* monoclinic Cs2Ge3Hf3O16RbSb (100) surface (Pc, no. 7): DFT (r2SCAN) (remark: may be polar) specific surface energy 0.7 J/m^2
* trigonal MoSeS (molybdenum sulfide selenide) (P-3m1, no. 164), temperature: 300, mass of: Mo, mass: 183.8: Boltzmann equation in r2SCAN+rVV10, with Mo's mass set to 183.8 coherence fraction κ_C/(κ_P + κ_C) at 300 K from r2SCAN BTE calculations with one element's mass modified 0.09 %, four-phonon contribution to the total scattering rate of heat-carrying phonons at 300 K with one element's mass modified (BTE, r2SCAN) 2.2 %, mean free path Λ_50 at which the normalized cumulative κ_lat reaches 0.5 (r²SCAN BTE, one element's mass modified, T = 300 K) 150.9 nm, BTE-calculated LTC along the a axis at 300 K using r2SCAN with one element assigned a different mass 63.60 W/(m·K), κ_l,b (300 K, BTE, r2SCAN, mass substitution on one element) 63.60 W/(m·K), c-axis lattice thermal conductivity at 300 K from the Boltzmann transport equation in r2SCAN with the atomic mass of one element altered 1.01 W/(m·K)
* FePdP (P4/nmm): DFT (r2SCAN) formation enthalpy -0.4 eV per atom
* hexagonal As2TaW (20-21) surface (P-6m2, no. 187): r2SCAN+rVV10 specific surface energy 1.8 J/m^2
* LiSc2Zn4Al (P4/mmm): DFT-PBEsol atomic volume 16 Å3/atom
* rhombohedral CaSc4Tb3Te8 (12-32) surface (R-3m, no. 166): DFT (r2SCAN) specific surface energy 0.6 J/m^2
* tetragonal AlBCu2Se4 (I-4, no. 82): hybrid DFT (HSE06) calculated lowest direct bandgap 2.64 eV
* Pd4Ag3H3 (R-3m): r2SCAN+rVV10 incompressibility 144 GPa